Compound	Symmetry	Theory	Position of the reflectivity dip [nm]	dip reflectance [%]
Y3ScCu4	No. 123	DFT-r2SCAN	420	31
Ca2Zn2Sn	No. 65	DFT-r2SCAN	420	40
Ti2MoZn	No. 225	DFT-r2SCAN	570	52
Cs4PtH6	No. 229	r²SCAN+rVV10	540	1
low-temperature covellite (cupric sulfide)	-	DFT-r2SCAN	660	11
Sc6AsN2S3	No. 12	DFT-r2SCAN	460	23
La6GeAs5	No. 12	r²SCAN+rVV10	480	28
La2NiSn3	No. 25	DFT-r2SCAN	400	42
Mg2Al3Si2	No. 12	DFT-r2SCAN	510	66
Ca2Sc4Bi3O2	No. 139	DFT-r2SCAN	690	24
Sc3Hf5N8	No. 166	DFT-r2SCAN	430	1
Mg2ZrCo	P4mm	DFT-r2SCAN	550	51